Simulation summary

crystal & space group & case & functional & remark & result \\
\hline
Sb 2-atom cluster supported on TiN(111) with a complete O layer occupying the next layer of N sites & - & lowest-energy structure found, unreacted with the surface & DFT-PBEsol & the same calculation in r2SCAN+rVV10 missed its lab check; an idealized termination & cluster binding energy per atom vs. separated adatoms on the surface (positive = bound) 0.94 eV; ΔE for detaching one adatom to infinite separation on the surface 1.88 eV; cohesive energy per atom of the adsorbed cluster, including its bonding to the surface, vs. free atoms (positive = bound) 1.98 eV \\
hydroxylated anatase TiO2(001), with 4.7 terminal OH per nm² & - & C atom (in C6H16N, which has no bond to the surface; bonded to 2 H, N and C; one of 3 alike) of reacted NEt3 (turned into C6H16N (with H from the slab, with no bond to the surface)), coverage 0.78 per nm² & HSE06 ΔSCF on r2SCAN+rVV10 geometries & not checked against measurements; the real surface's full reconstruction is left out; other products may be lower & core-level C 1s binding-energy shift (relative to C bonded to 2 H, N and C in gaseous NEt3) 1.30 eV \\
amorphous phase of In-Ga-Zn-O with 1:3:6 cation stoichiometry & - & O atom (bonded to 1 In, 1 Ga and 2 Zn; 3.51 Å from the defect) at an O vacancy (charge 0; the missing O was bonded to 1 Ga and 3 Zn; nearest metals Ga at 1.4 Å, Zn at 1.7 Å, Zn at 1.8 Å, Zn at 2.5 Å and Zn at 3.5 Å) & DFT (r2SCAN) & not checked against measurements; a learned potential made the glass; with the core hole its sign may differ & initial-state ΔBE(O 1s) vs. the O mean in the defect-free film -0.12 eV; ΔE$_B$(O 1s, initial state) with respect to the same site in the defect-free cell -0.10 eV \\
orthorhombic Sb2Se3 & Pnma & Hf on Sb's site, on the 4c site with 5 Se neighbours at a mean 2.84 Å & DD-RSH-CAM & - & d$_{NN}$(Hf–Se) at q = +1 2.66 angstrom; off-centre displacement of the Hf atom at charge +1 0.24 angstrom; d$_{NN}$(Hf–Se) at q = -1 2.74 angstrom; off-centre displacement of the Hf atom at charge -1 0.42 angstrom \\
InGaZnO$_4$ in the R3m structure with 11.1% Y occupancy of the Ga positions (dopant density 1.4×10²¹ cm⁻³) & - & Ga and Zn in separate layers, periodic neutral dopants, undoped r2SCAN lattice, site symmetry m & DFT (r2SCAN) & not checked against measurements; the cell's shape limits the site symmetry & mean nearest-neighbour distance of yttrium 2.140 angstrom; length of the shortest bond to yttrium 2.110 angstrom; maximum nearest-neighbour distance of Y 2.194 angstrom; magnitude of the Y off-centring from the lattice site 0.06 angstrom; mean undoped-host bond length at the substitution site 1.932 angstrom \\
La-doped m-HfO$_2$ (P21/c), 6.25 cat% La, with 1.56% compensating O vacancies & - & on a (001) polar-phase template at -1% epitaxial strain, in its own energetically favored orientation, one Hf$_{30}$La$_2$O$_{63}$ quasirandom configuration & HSE06 on r2SCAN+rVV10 geometries & not checked against measurements & total energy difference with respect to the Pca2_1 ferroelectric film -27.4 meV per formula unit \\
aqueous process that converts H$_2$O + Ga(OH)$_2$(NHGaF(OH)(H$_2$O))(H$_2$O) to Ga(OH)$_2$(NH$_2$)(H$_2$O) + GaF(OH)$_2$(H$_2$O) & - & undissociated species, c = 1 mol/L, pure H2O as implicit solvent only & PBE0-D3(BJ)/SMD//B3LYP-D4 & checked against only a few measurements & free-energy change ΔG from reactants to products at 25 °C 1.9 kJ/mol \\
wurtzite AlN & P6$_3$mc & Ca$_\text{Al}$, charge +1, spin 1, about Cs symmetry, nucleus: N with 4 Al at 1.85 to 1.90 Å, 2.82 Å from the atom with the most spin, mean of 2 alike & PBEsol on HSE06 geometries & - & ¹⁴N Fermi contact hyperfine constant 0.70 MHz; dipolar hyperfine coupling T of ¹⁴N (A∥ = A$_{iso}$ + 2T) 1.59 MHz; ¹⁴N nuclear quadrupole coupling constant 0.14 MHz; Voronoi atomic spin population ρ 0.063 electrons \\